DFT results

Crystal & Space group & Case & Functional & Remark & Result \\
\hline
CdHgZn$_{6}$Se$_{8}$ & P-42m & - & PBEsol0 & - & computed largest gap near E$_{F}$ 2.355 eV; computed E$_{LUMO}$ − E$_{HOMO}$ 2.355 eV \\
Pb$_{5}$CdS$_{6}$ & P-3m1 & - & DD-PBE0 & - & computed largest gap near E$_{F}$ 0.836 eV; computed E$_{LUMO}$ − E$_{HOMO}$ 0.836 eV \\
Zr$_{2}$Sn$_{2}$PtS$_{10}$ & P-3m1 & Li$_{\mathrm{i}}$ (q = 0) center, 45-atom host supercell & N12 & doubtful & computed largest gap near E$_{F}$ 0.418 eV \\
Cu$_{6}$TaVTe$_{8}$ & P-4m2 & Va$_{\mathrm{Te}}$ (q = 0) center (next to 3 Cu and 1 Ta), 32-atom host supercell & DFT-r2SCAN & - & computed largest gap near E$_{F}$ 0.849 eV; computed E$_{LUMO}$ − E$_{HOMO}$ 0.849 eV \\